Simulation summary

* amorphous InGaZnO₄, In atom (bonded to 5 O at 2.02 to 2.35 Å), pristine structure from quench run 2: DFT-r2SCAN (remark: such values missed their lab check, which had only other elements; a learned potential made the glass; the sign means little, as η is near 1) ¹¹⁵In quadrupolar coupling constant C_Q -307 MHz, η (EFG) 0.91